| Compound | Space group | Theory | Result |
|---|---|---|---|
| NiCu14Sn | No. 38 | r²SCAN | worst-axis ρ0λ 11.2 ×10⁻¹⁶ Ω m² |
| MnFe | No. 74 | r²SCAN | slope of ln(magnetic moment) vs. ln(volume) 0.72; hydrostatic bulk modulus 114 GPa |